Crystal  Space group  Theory  Result
Ag2S3Ti  P31m  r2SCAN+rVV10  formation energy -0.77 eV/atom
VWReSe3S3  P63  HSE  calculated band gap 1.29 eV